Within HSE06 hybrid DFT, interstitial O near the interface of amorphous HfO2 on amorphous InGaZn4O7 (0.5 Å into the amorphous InGaZn4O7 from interface 1, bonded to 1 Ga + 1 In + 2 Zn at charge 0, bonded to 1 Ga + 1 In + 2 Zn at charge -2) (remark: one site in one model; a metastable level; the glass itself may hold the carrier; includes a wider rearrangement of the stack; the defect moves or rebonds away from this site; this method missed its lab check; includes rebonding) is found to have a vertical trap level ET − EV(a-InGaZn₄O₇) for charge -2 → -1 of 0.49 eV, an E_relax after vertical transition (-2 → -1) of 1.15 eV and an offset ΔQ of the potential energy minima in the configuration coordinate diagram, -1/-2 of 7.1 amu^½ Å.
Within HSE06 hybrid DFT, interstitial N near the interface of amorphous Al2O3 on amorphous InGaZn4O7 (1.7 Å into the amorphous InGaZn4O7 from interface 1, bonded to 1 Al + 2 O at charge +3, bonded to 1 O + 3 Zn at charge -1) (remark: one site in one model; one charge is only metastable; the glass itself may hold the carrier; not converged with the cell's size; its depth differs with its charge; this method missed its lab check) is found to have a vertical trap level ET − EV(a-InGaZn₄O₇) for charge +1 → +2 of 0.90 eV, an E_relax after vertical transition (+1 → +2) of 1.87 eV and an offset ΔQ of the potential energy minima in the configuration coordinate diagram, +2/+1 of 4.5 amu^½ Å.